Computed values

We ran RPA+rSE@PBEsol//r2SCAN+rVV10 on adsorbed HCl on hydroxylated alpha-Al2O3(0001), 15.3 bridging OH/nm² (coverage 0.73 per nm², intact) (remark: not checked against measurements; at best metastable, as a reacted form is lower in r2SCAN+rVV10) and found that its adsorption energy (negative if bound) is -0.36 eV.
We ran r2SCAN+rVV10//rev-vdW-DF2 on Al(CH2CHCH2)(N(CH3)2)2 on the Al/Co-terminated CoAl(110) surface (remark: the same calculation in rev-vdW-DF2 missed its lab check; the program warned about an electronic state; the slab's lower magnetic state isn't used) and found that its adsorption energy (negative if bound) is -3.63 eV and its formation energy (against Al(s), CH4(g), NH3(g) and H2(g)) is 3.94 eV.
When CO2 adsorbed on Ru(0001), with a full layer of H in fcc hollows (coverage 0.99 per nm², intact) is calculated with vdW-DF2 (remark: not checked against measurements), the adsorption energy (negative if bound) is -0.16 eV.
When Ti(OiPr)4 adsorbed on bare AlN(10-10) (coverage 0.59 per nm², intact) is calculated with ωB97M-V//r2SCAN+rVV10 (remark: not checked against measurements), the adsorption energy (negative if bound) is -5.81 eV.
When AlH(CH3)2 on Al-terminated θ-CuAl2(001) with 21.9 preadsorbed Cu atoms per nm² (1.46 nm² cell) is calculated with optB88-vdW//rev-vdW-DF2 (remark: the same calculation in rev-vdW-DF2 missed its lab check on clean surfaces; the surface itself rearranges; the layer rearranges into a lower form than its reference; it may split as it lands; the layer has a lower arrangement that the search missed; the layer is metastable), the adsorption energy (negative if bound) is -2.29 eV and the change in adsorption energy from the clean surface (positive if weaker) is -0.72 eV.
When adsorbed SiCl4 on the distorted bare c-TaN(100) surface (coverage 0.65 per nm², intact) is calculated with r2SCAN+rVV10 (remark: this method missed its lab check; partly dissociated, with a bond stretched by over 18%; the thin slab distorts; the surface is metastable, as it has a lower form; at best metastable, as a reacted form is lower in r2SCAN+rVV10), the adsorption energy (negative if bound) is -2.99 eV.
We ran RPBE-D3//r2SCAN+rVV10 on Si(nPr)Cl3 adsorbed on Si(100)-(2×1), with one H on each dimer atom (coverage 0.85 per nm², intact) (remark: not checked against measurements) and found that its adsorption energy (negative if bound) is -0.41 eV.
When AlCl3(ads) on bare α-phase MoO3(010) (coverage 0.77 per nm², intact) is calculated with RPBE-D3//r2SCAN+rVV10 (remark: not checked against measurements; counts from the monomer, though the vapour can be largely dimers), the adsorption energy (negative if bound) is -0.83 eV.
When tBuOH adsorbed on bare TiN(100) (coverage 0.86 per nm², intact) is calculated with r2SCAN+rVV10 (remark: this method missed its lab check), the adsorption energy (negative if bound) is -0.97 eV.
We ran r2SCAN+rVV10 on iPrOH adsorbed on bare Ti(0001) (coverage 0.84 per nm², intact) (remark: this method missed its lab check; the slab's magnetism is unchecked; the slab's magnetism is probably much exaggerated; at best metastable, as a reacted form is lower in r2SCAN+rVV10) and found that its adsorption energy (negative if bound) is -1.03 eV.
When SF6 adsorbate on the (110) face of chlorinated rutile TiO2, 2.6 terminal Cl/nm² and 2.6 bridging Cl/nm² (coverage 0.87 per nm², intact) is calculated with ωB97M-V//r2SCAN+rVV10 (remark: not checked against measurements; depends on the slab's thickness), the adsorption energy (negative if bound) is -0.52 eV.
When WCl5 on clean Mo(110) (coverage 0.89 per nm², intact) is calculated with rev-vdW-DF2 (remark: the same calculation in r2SCAN+rVV10 missed its lab check; at best metastable, as a reacted form is lower in r2SCAN+rVV10), the adsorption energy (negative if bound) is -5.66 eV.
When acetic acid adsorbed on bare Cu(111) (coverage 1.14 per nm², intact) is calculated with rev-vdW-DF2 (remark: the same calculation in r2SCAN+rVV10 missed its lab check), the adsorption energy (negative if bound) is -0.49 eV.
When AlH2(CH3CH(CH3)O) adsorbed on Al-terminated γ-TiAl(110) is calculated with optB88-vdW//rev-vdW-DF2 (remark: the same calculation in rev-vdW-DF2 missed its lab check; some starts fell apart, so it may be short-lived), the adsorption energy (negative if bound) is -2.39 eV and the formation energy (against Al(s), CH4(g), H2O(g) and H2(g)) is -0.43 eV.
We ran RPBE-D3//r2SCAN+rVV10 on InMe3 adsorbed on α-cristobalite SiO2(101) with 4.9 F per nm² (coverage 0.61 per nm², intact) (remark: not checked against measurements) and found that its adsorption energy (negative if bound) is -0.37 eV.
We ran r2SCAN+rVV10 on CF2 adsorbed on single-layer MoS2 without a substrate (coverage 0.72 per nm², intact) (remark: not checked against measurements) and found that its adsorption energy (negative if bound) is -0.18 eV.
We ran r2SCAN+rVV10 on SiMe2Cl2 adsorbed on fluorinated monoclinic HfO2(-111), with 18.3 F per nm² (coverage 0.76 per nm², intact) (remark: not checked against measurements; the surface is metastable, as it has a lower form) and found that its adsorption energy (negative if bound) is -0.58 eV.
When HF/a-Ta2O5 with 4.7 surface OH groups per nm² (coverage 0.79 per nm², intact) is calculated with r2SCAN+rVV10 (remark: not checked against measurements; one small patch, and a learned potential made the glass; the surface is metastable, as it has a lower form), the adsorption energy (negative if bound) is -0.91 eV.
We ran vdW-DF2 on SiH3(NMe2) adsorbed on bare Al(111) (coverage 0.91 per nm², intact) (remark: the same calculation in r2SCAN+rVV10 missed its lab check) and found that its adsorption energy (negative if bound) is -0.40 eV.
We ran rev-vdW-DF2 on TiI4 on Ir(111) precovered with 0.25 ML O in fcc sites, (2×2) cell (coverage 0.98 per nm², intact) (remark: not checked against measurements; at best metastable, as a reacted form is lower in r2SCAN+rVV10; a bond of the surface opens) and found that its adsorption energy (negative if bound) is -3.89 eV.
We ran r2SCAN+rVV10//rev-vdW-DF2 on Al(CH3)ClI adsorbed on the (110) facet of Al3Ta with Al as the terminating layer (remark: the same calculation in rev-vdW-DF2 missed its lab check) and found that its adsorption energy (negative if bound) is -2.23 eV and its formation energy (against Al(s), CH4(g), HCl(g), HI(g) and H2(g)) is -3.66 eV.
When tBuOH adsorbed on bare NiSi(010), in the setting Pnma, whose b is the shortest axis (coverage 0.89 per nm², intact) is calculated with r2SCAN+rVV10 (remark: not checked against measurements; the thin slab distorts; the surface is metastable, as it has a lower form), the adsorption energy (negative if bound) is -1.33 eV.
When HBr adsorbed on W(110), with half a layer of O in threefold hollows (2×1) (coverage 0.88 per nm², intact) is calculated with r2SCAN+rVV10 (remark: not checked against measurements; at best metastable, as a reacted form is lower in r2SCAN+rVV10), the adsorption energy (negative if bound) is -0.39 eV.
When SiH3(NiPr2) adsorbed on hydroxylated wurtzite ZnO(10-10), with 3.0 terminal OH, 3.0 bridging OH and 3.0 H2O per nm² (coverage 0.75 per nm², intact) is calculated with RPBE-D3//r2SCAN+rVV10 (remark: not checked against measurements; at best metastable, as a reacted form is lower in r2SCAN+rVV10), the adsorption energy (negative if bound) is -0.66 eV.